compound & symmetry & case & method & remark & result \\
\hline
Sc$_{7}$Hf$_{2}$ & P$\bar{3}$1m, trigonal & Y atom occupying a Sc lattice site (next to 2 Hf and 10 Sc), dopant: Y, 14.3% & PBEsol & - & near-Fermi-level density of states (DOS, window half-width ≈ 0.4 eV) 1.506 states/eV per atom \\
Rh4Pt & I4/m & (101) surface, 9.7 Å film & r2SCAN+SOC & - & workfunction 4.7 eV \\
Y$_{2}$PtSi & P2$_{1}$/m, monoclinic & - & HSEsol+SOC & - & near-Fermi-level density of states (DOS, window half-width ≈ 0.2 eV) 0.215 states/eV per atom \\
antifluorite magnesium germanide & - & Co atom occupying a Mg lattice site, 1-in-32 replacement & HSE06 & doubtful: it includes the strain energy of another functional's geometry & substitution energy 0.9 eV \\